Calculated properties

HSE06 + SOC run on yttrium oxyfluoride (Fddd), holes in the valence band finished: Seebeck coefficient (1e+18 cm⁻³ doping, 300 K) = 696 uV/K, Seebeck coefficient (1e+19 cm⁻³ doping, 300 K) = 498 uV/K, Seebeck coefficient (1e+20 cm⁻³ doping, 300 K) = 305 uV/K, Seebeck coefficient (1e+21 cm⁻³ doping, 300 K) = 146 uV/K
HSE06 + SOC run on calcium titanium tin oxide Ca2Ti2SnO8 (C2/m), electrons in the conduction band finished: Seebeck coefficient (1e+18 cm⁻³ doping, 300 K) = -683 uV/K, Seebeck coefficient (1e+19 cm⁻³ doping, 300 K) = -485 uV/K, Seebeck coefficient (1e+20 cm⁻³ doping, 300 K) = -290 uV/K, Seebeck coefficient (1e+21 cm⁻³ doping, 300 K) = -114 uV/K
HSE06 + SOC run on Ba3YScS6 (R-3c), electrons finished: Seebeck coefficient (1e+18 cm⁻³ doping, 300 K) = -663 uV/K, Seebeck coefficient (1e+19 cm⁻³ doping, 300 K) = -464 uV/K, Seebeck coefficient (1e+20 cm⁻³ doping, 300 K) = -265 uV/K, Seebeck coefficient (1e+21 cm⁻³ doping, 300 K) = -67 uV/K
r2SCAN + SOC run on intermetallic PrAgPb (P63mc), electrons in the conduction band (remark: The undoped crystal's own electrons and holes change the coefficient by 10 μV/K or more up to 10²¹ per cm³ at 300 K, up to 10²¹ at 600 K and up to 10²¹ at 900 K, and the second set's often at heavier doping and lower temperature too. Those values hang on the overlap, and on giving electrons and holes the same relaxation time. r2SCAN can close a real gap. In the DFT code and without spin-orbit coupling, HSE06 gives these bands no gap) finished: Seebeck coefficient (1e+18 cm⁻³ doping, 300 K) = -23 uV/K, Seebeck coefficient (1e+19 cm⁻³ doping, 300 K) = -24 uV/K, Seebeck coefficient (1e+20 cm⁻³ doping, 300 K) = -25 uV/K, Seebeck coefficient (1e+21 cm⁻³ doping, 300 K) = -27 uV/K
r2SCAN + SOC run on lead polonide (Fm-3m), electrons in the conduction band (remark: The undoped crystal's own electrons and holes change the coefficient by 10 μV/K or more up to 10²⁰ per cm³ at 300 K, up to 10²⁰ at 600 K and up to 10²⁰ at 900 K, and the second set's often at heavier doping and lower temperature too. Those values, of which some even have their sign reversed, hang on the overlap, and on giving electrons and holes the same relaxation time. r2SCAN can close a real gap. HSE06 gives these bands no gap) finished: Seebeck coefficient (1e+18 cm⁻³ doping, 300 K) = 60 uV/K, Seebeck coefficient (1e+19 cm⁻³ doping, 300 K) = 30 uV/K, Seebeck coefficient (1e+20 cm⁻³ doping, 300 K) = -83 uV/K, Seebeck coefficient (1e+21 cm⁻³ doping, 300 K) = -31 uV/K
HSE06 + SOC run on MgSSeZn (R3m), holes in the valence band finished: Seebeck coefficient (1e+18 cm⁻³ doping, 300 K) = 470 uV/K, Seebeck coefficient (1e+19 cm⁻³ doping, 300 K) = 278 uV/K, Seebeck coefficient (1e+20 cm⁻³ doping, 300 K) = 119 uV/K, Seebeck coefficient (1e+21 cm⁻³ doping, 300 K) = 44 uV/K
r2SCAN + SOC run on cesium sodium vanadium oxide Cs2NaVO4 (P21/m), electrons in the conduction band finished: Seebeck coefficient (1e+18 cm⁻³ doping, 300 K) = -684 uV/K, Seebeck coefficient (1e+19 cm⁻³ doping, 300 K) = -486 uV/K, Seebeck coefficient (1e+20 cm⁻³ doping, 300 K) = -290 uV/K, Seebeck coefficient (1e+21 cm⁻³ doping, 300 K) = -111 uV/K
r2SCAN + SOC run on BiHO6Se2 (Cmc21), electrons in the conduction band finished: Seebeck coefficient (1e+18 cm⁻³ doping, 300 K) = -539 uV/K, Seebeck coefficient (1e+19 cm⁻³ doping, 300 K) = -342 uV/K, Seebeck coefficient (1e+20 cm⁻³ doping, 300 K) = -161 uV/K, Seebeck coefficient (1e+21 cm⁻³ doping, 300 K) = -45 uV/K